Crystal  Symmetry  Theory  Calculated band gap [eV]  measured
pseudowollastonite-type BaGeO3  C2/c  r2SCANh  5.20  -
spinel CoFe2O4  -  HSE06 hybrid DFT  1.52  -
Sr2CdSbP  Cmc21, No. 36  HSE06 hybrid DFT  1.03  -
AgReF6  R-3  HSE06 hybrid DFT  1.66  -
cotunnite-type TiO2  Pnma, No. 62  DD-RSH-CAM  3.55  TiO2 (phase not stated): band gap = 3.2 eV (pure)
Rb2Li2GeO4  P-1, No. 2  HSE06 hybrid DFT  5.29  -
BaSnS3  Pnma, No. 62  HSE06 hybrid DFT  1.68  -
MnN  F-43m, No. 216  HSE06 hybrid DFT  0.00  -